formula, functional, remark, minimum energy thermochemically required for the reaction at 0 K [eV]
gas-phase ion-pair formation e⁻ + BHMe → BH⁻ + CH3⁺ + e⁻, CCSD(T)//ωB97X-D3(BJ), not checked against measurements, 13.13
gas-phase dissociative electron attachment e⁻ + SiH3(OEt) → SiH3⁻ + OEt, PBE0-D3(BJ)//ωB97X-D3(BJ), not checked against measurements; a structure keeps a stray imaginary mode, 3.07
gas-phase dissociative ionization e⁻ + AsCl2(NHMe) → AsCl2⁺ + NHMe + 2 e⁻, ωB97M-V//ωB97X-D3(BJ), not checked against measurements, 11.38
the gas-phase ion-pair formation e⁻ + MoMe(CO)2 → Mo(CO)2⁺ + CH3⁻ + e⁻, r2SCAN-D4//ωB97X-D3(BJ), not checked against measurements, 9.92